Computed values

CCSD(T)//ωB97X-D3(BJ) run on gas-phase dissociative ionization e⁻ + SiMe(NCO) → Si(NCO) + CH3⁺ + 2 e⁻ (remark: not checked against measurements) finished: reaction threshold energy from thermochemistry at 0 K = 12.93 eV
B2GP-PLYP-D3(BJ)//ωB97X-D3(BJ) run on gas-phase dissociative electron attachment e⁻ + GaMe2(iPr) → GaMe2 + iPr⁻ (remark: not checked against measurements) finished: reaction threshold energy from thermochemistry at 0 K = 3.15 eV
B2GP-PLYP-D3(BJ)//ωB97X-D3(BJ) run on PH2⁺ + I + 2e⁻ channel in electron ionization of gaseous PH2I (remark: not checked against measurements) finished: reaction threshold energy from thermochemistry at 0 K = 11.87 eV
CCSD(T)//ωB97X-D3(BJ) run on the gas-phase dissociative ionization e⁻ + CFClI2 → CClI2⁺ + F + 2 e⁻ finished: reaction threshold energy from thermochemistry at 0 K = 11.89 eV
r2SCAN-D4//ωB97X-D3(BJ) run on gas-phase dissociative ionization e⁻ + SnCl2(SMe2) → SnCl2 + Me2S⁺ + 2 e⁻ (remark: not checked against measurements) finished: reaction threshold energy from thermochemistry at 0 K = 9.29 eV
r2SCAN-D4//ωB97X-D3(BJ) run on dipolar dissociation (DD) of an isolated La(CF3)2 molecule by electron impact to give CF3⁻ and isomerized La(CF3)⁺ (remark: not checked against measurements; the neutral has a lower form) finished: reaction threshold energy from thermochemistry at 0 K = 5.36 eV
PBE0-D3(BJ)//ωB97X-D3(BJ) run on gas-phase dissociative ionization e⁻ + Rh(EtCp)(CO)2 → Rh(CO)2 + EtCp⁺ + 2 e⁻ (remark: not checked against measurements; a ground state's spin is unsure) finished: reaction threshold energy from thermochemistry at 0 K = 11.49 eV
CCSD(T)//ωB97X-D3(BJ) run on gas-phase dissociative electron attachment e⁻ + IMe → C5H7N2⁻ (SMILES [CH2]n1[c-][n+](C)cc1) + H, parent molecule: 1,3-dimethylimidazol-2-ylidene (remark: not checked against measurements) finished: reaction threshold energy from thermochemistry at 0 K = 3.69 eV
B2GP-PLYP-D3(BJ)//ωB97X-D3(BJ) run on gas-phase dissociative electron attachment e⁻ + HfCp(NMe2)3 → HfCp(NMe2)2 + NMe2⁻ (remark: not checked against measurements) finished: reaction threshold energy from thermochemistry at 0 K = 3.53 eV
r2SCAN-D4//ωB97X-D3(BJ) run on gas-phase dissociative electron attachment e⁻ + Si(NH2)(OMe)2 → Si(OMe)2 + NH2⁻ (remark: not checked against measurements) finished: reaction threshold energy from thermochemistry at 0 K = 2.04 eV
PBE0-D3(BJ)//ωB97X-D3(BJ) run on gas-phase DEA reaction HfCl3(OCH2CF3) + e⁻ → HfCl2(OCH2CF3) + Cl⁻ (remark: not checked against measurements) finished: reaction threshold energy from thermochemistry at 0 K = 1.70 eV
ωB97M-V//ωB97X-D3(BJ) run on CHFCl⁺ + Cl + 2e⁻ channel in electron ionization of gaseous CHFCl2 finished: reaction threshold energy from thermochemistry at 0 K = 11.79 eV